crystal	space group	system	theory	remark	surface energy [J m-2]
AlZnAu2Mg	P3m1, no. 156	(11-20) surface plane, 6.7 Å thick film	LDA	doubtful: it includes the strain energy of another functional's geometry	1.26
Ni4TaP2	P42/mnm, no. 136	(001) surface plane, 8.7 Å thick film	HSE06	doubtful: it includes the strain energy of another functional's geometry	2.18